At the rev-vdW-DF2 level, the band of the C-H stretch of CH3 bonded to N (one mode per cell) at the reacting site after the step Hf-O-H* + Hf(NMe2)4 → Hf-O-Hf(NMe2)3* + HNMe2 (earlier: HfCl4 binds at O-H and loses Cl as HCl, then H2O replaces the grafted group's Cl with OH, releasing HCl (three times)) on α-cristobalite SiO2(101) with 4.9 single silanols per nm² (1.6 nm² cell) (remark: such values missed their lab check in r2SCAN+rVV10; the product may have lower forms) shows a harmonic wavenumber of 2932 cm-1.

According to HISS, V_Ge near the SiO2/Si0.25Ge0.75(001) interface (Si0.25Ge0.75 strain-relaxed) (depth in Si0.25Ge0.75 = 4.7 Å relative to interface 2, first-shell neighbours 3×Ge, 1×Si) (remark: one site in one model; shallow levels aren't counted; includes a wider rearrangement of the stack; a broken-symmetry spin state) has a stable charge with the Fermi level at the VBM of Si0.25Ge0.75 of 0.00 e and a stable charge with the Fermi level at the CBM of Si0.25Ge0.75 of -2 e.

According to DFT (r2SCAN), an added sulfur atom in amorphous TiN (in one cell, at the highest saddle of the easiest endless path, with nearby atoms N 1.66, Ti 2.29, Ti 2.35, Ti 2.47, Ti 2.82 Å away) (remark: a learned potential made the glass; no mode is imaginary here, as the unstable one also moves the host) has a vibrational frequency of S in the fixed host (lowest of three modes) of 229 cm⁻¹, a vibrational frequency of S in the fixed host (middle of three modes) of 336 cm⁻¹ and a vibrational frequency of S in the fixed host (highest of three modes) of 540 cm⁻¹.

At the r2SCAN with semicore states level, an In atom (bonded to 5 O at 2.06 to 2.35 Å) in a-InZnO (In:Zn = 2:1) (defect-free quenched configuration #5) (remark: such values missed their lab check, which had only other elements; a learned potential made the glass) shows a quadrupole coupling C_Q of ¹¹⁵In of -226 MHz.

According to DFT (r2SCAN), the Al-Ti pair (Al on Mo's site and Ti on Mo's site) in Mo in Im-3m (108-site supercell, 5.23 Å apart, on lattice sites 5.23 Å apart, sharing no host neighbours) has a change in the relaxation volume on pairing of 0.0 Å³, a largest displacement of a host atom of 0.05 Å, a Bader charge of Al of 1.04 e, a shortest Al-Mo distance of 2.76 Å, a displacement of Al off the lattice site of 0.00 Å and a Bader charge of Ti of 1.21 e.

According to rev-vdW-DF2, the reaction SiH2OC(CH3)(CHC(CH3)(O))* → acac* + SiH2* on Pt(111) (acac: acetylacetonate) has a O-Si distance in the transition state (breaking bond) of 2.27 Å, a magnitude of the transition state's imaginary frequency (rigid slab) of 123 cm-1, a net Bader charge on the adsorbate in the transition state of 0.84 e and a zero-point correction to the forward barrier of -0.07 eV.

At the PBE0-D4//rev-vdW-DF2 level, the sublimation 1/2 Mg2(hmds)2(C7H12N3)2(s) → MgC13H30N4Si2(g) (C7H12N3 has SMILES C1CN=C2[N-]CCCN2C1) (molecular crystal, space group Pbca, 4 formula units per primitive cell, an ordered model of a disordered crystal) (remark: the same calculation in rev-vdW-DF2 missed its lab check on differences between like compounds) shows a static sublimation energy (no vibrations) of 188.7 kJ/mol and a sublimation enthalpy at 298 K (estimated as the static energy minus 2RT) of 183.8 kJ/mol.

According to DFT (PBEsol), Al randomly substituted for La in Al2La in No. 227 (18% of La sites, equivalent to 5.9 per 100 total lattice sites) has a density of 4.51 g/cm³ and a volume change from the perfect crystal with as many sites (uncertain by 0.5 points or more) of -2.5 %.

According to DD-r2SCAN, Fe replacing Sn in cassiterite (tin dioxide) (lowest-energy configuration for each charge state) (remark: the supercell may bias an open shell's anisotropy; not checked against measurements) has a slope of the formation energy with tensile biaxial strain in the (001) plane (charge 0) of 13 meV/% and a slope of the formation energy with tensile strain under uniaxial stress along [100] (charge 0) of 3 meV/%.

At the HISS level, an O vacancy near the amorphous SiO2/β-Ga2O3(010) interface (2-coordinated site (all Si) in amorphous SiO2, 4.3 Å away from interface 1) (remark: one site in one model; a nearby site is lower; a lower state of another sort isn't counted; not converged with the cell's size; the same calculation in HSE06 missed its lab check) shows an effective correlation energy U (charge +1) of -2.03 eV.

According to DFT (r2SCAN), a Zn atom (bonded to 5 O; to 4 O without the defect; 2.73 Å from the defect) at interstitial H (charge -1; as a hydroxyl; nearest metals Ga at 2.5 Å, Zn at 2.5 Å, Ga at 2.5 Å, Ga at 2.5 Å and Ga at 2.7 Å) in amorphous phase of In-Ga-Zn-O with 1:4:1 cation stoichiometry (remark: not checked against measurements; a learned potential made the glass; metals trap two of the electrons, and in HSE06 such forms are almost never as stable as charge +1; includes a lasting rearrangement of the glass; without the cell's charged background, about 0.2 eV higher per unit of positive charge; with the core hole its sign may differ) has an initial-state Zn 1s binding-energy shift (relative to its element's mean in the defect-free film) of 0.02 eV and an initial-state Zn 1s binding-energy shift (relative to the same atom without the defect) of -0.05 eV.

According to DFT (r2SCAN), niobium in No. 229 (pure shear stress on the (112) plane in the [11-1] direction) (remark: not checked against measurements; approximate; only a few wavevectors were tested) has a true stress at the first instability (an elastic one) of 12.1 GPa and an engineering shear strain at the first instability of 30.2 %.

According to RPBE on rescaled rev-vdW-DF2 geometries, Ga in place of one Si atom 0.4 Å below the Si-terminated ZrSi2(021) surface (axes c < a < b) (remark: the same calculation in rev-vdW-DF2 missed its lab check on pure metals) has a substitution energy (Ga taken from gaseous GaH3 minus 3/2 H2, Si returned to solid Si) of -1.08 eV and a segregation energy (from the like site 5.3 Å deep, negative if this site is favored) of -0.18 eV.

At the RPBE//r2SCAN+rVV10 level, the etch reaction MnCl2(s) + H2O(g) → MnCl(OH)(g) + HCl(g) of bulk MnCl2 crystal in R-3m (remark: only r2SCAN+rVV10 has a lab check's verdict) shows an overall reaction energy per atom removed of 1.69 eV.

According to HSE06 on r2SCAN+rVV10 geometries, lithium and silicon co-doped AlN, rocksalt phase, at 12.5% and 25% of the cation sites, respectively (stress-free, Al30Si12Li6N48 SQS supercell, one configuration) (remark: not checked against measurements) has a highest filled level relative to the wurtzite phase's (aligned at the anions) of -0.36 eV and a lowest empty level relative to the wurtzite phase's (aligned at the anions) of 0.31 eV.

At the hybrid DFT (HSE06) level, an O vacancy with 2 N in place of 2 O beside it near the interface of amorphous HfO2 on amorphous In2O3 (2.4 Å into the amorphous In2O3 from interface 1) (remark: one site in one model; shallow levels aren't counted; the defect moves or rebonds away from this site; a more oxidized form may be more stable) shows a stable charge with the Fermi level at the VBM of amorphous In2O3 of 6 e and a stable charge with the Fermi level at the CBM of amorphous In2O3 of 5 e.

According to hybrid DFT (HSE06), Ni in an interstitial position in monoclinic zirconia in No. 14 (in the q = +2 charge state) has an on-site force constant of Ni (softest direction) of 10.8 eV/Å², an on-site force constant of Ni (intermediate direction) of 34.2 eV/Å² and an on-site force constant of Ni (stiffest direction) of 37.2 eV/Å².

According to hybrid DFT (HSE06), Mo on Zn's site in wurtzite ZnO in P63mc (charge +2, spin 1, about C3v symmetry, nucleus: Zn with 4 O at 1.93 to 2.05 Å, 3.36 Å from the atom with the most spin, mean of 6 alike) has a quadrupole coupling eQVzz/h of ⁶⁷Zn of 20.0 MHz, a field-gradient asymmetry η of 0.18, a net spin on the atom (in its Voronoi cell) of 0.002 electrons, a net s spin on the atom (in its PAW sphere) of 0.001 electrons and a net p spin on the atom (in its PAW sphere) of 0.001 electrons.

At the binary-encounter-Bethe (BEB) theory on G0W0 levels//ωB97X-D3(BJ) level, gaseous SiH(NHtBu)2 (name: bis(tert-butylamido)hydridosilicon) (remark: not checked against measurements) shows a total electron-impact ionization cross section at 50 eV of 31.3 Å², a total electron-impact ionization cross section at 70 eV of 32.8 Å², a total electron-impact ionization cross section at 100 eV of 31.6 Å², a total electron-impact ionization cross section at 200 eV of 24.7 Å², a total electron-impact ionization cross section at 500 eV of 14.3 Å² and a total electron-impact ionization cross section at 1000 eV of 8.64 Å².

At the r2SCAN+rVV10 level, a free-standing (111) film of 6 cation layers cut from polar orthorhombic (Pca21) Hf0.5Zr0.5O2 (polar axis c, Hf and Zr in alternate planes, 1×2 cell, with 2 × (OH⁻ added on the positive face and H⁺ added on the negative face), doped with 1 Si for Hf per 91 Å² cell, dopants in the outermost cation layer at the polarization's positive face) (remark: not checked against measurements; includes a lasting rearrangement of the host) shows a solution energy (taking up α-cristobalite and giving off monoclinic HfO2) of 0.649 eV per Si.

At the r2SCAN+rVV10 level, perovskite SrTiO3 with 2 Ba for Sr and 2 Zr for Ti in 8 formula units (one quasi-random cell, stress-free, space group Cc) (remark: not checked against measurements) shows a mean bond length of Zr of 2.069 Å, a shortest bond of Zr of 2.028 Å, an effective coordination number of Zr of 6, a largest displacement of Zr from its ideal site of 0.04 Å and a largest displacement of O from its ideal site of 0.41 Å.

At the rev-vdW-DF2 level, Ru(cyclo[CH2CHCHCHCHCH])(PhEt) adsorbed on Ru(10-11) (PhEt: ethylbenzene) (remark: an adsorbate's ring lies on the surface, and has nearly left its metal) shows a net Bader charge on the adsorbate of -0.64 e, a work function change on adsorption (one adsorbate per 1.59 nm²) of -1.14 eV and a highest harmonic wavenumber of the adsorbate of 3058 cm-1.

According to rev-vdW-DF2//r2SCAN+rVV10, the reaction Pd* + Cl* + HNMe2(g) → Pd(NMe2)* + HCl(g) at a top Pd atom (originally bonded to 4 Cl) on α-PdCl2(110) (cell area 1.55 nm²) (remark: not checked against measurements) has a reaction energy of the ligand's uptake of -0.14 eV.

At the optB88-vdW//rev-vdW-DF2 level, the reaction Ir(CH2CHCHCH2)(Cp)* + O* → Ir(CH2CHCHCH2)* + cyclo[CH(O)CHCHCHCH]* on Ir(211) precovered with 7.7 O per nm² (A = 1.82 nm²) (remark: the same calculation in rev-vdW-DF2 missed its lab check on clean surfaces' barriers; the path's real top is probably higher; the clean surface's value is doubtful; the clean surface was searched harder than the layer; only an estimate, as no saddle converged; the clean surface's cell may differ in width; it binds differently on the clean surface) shows an energy of the transition state less that on the clean surface, both relative to the gas of 3.77 eV.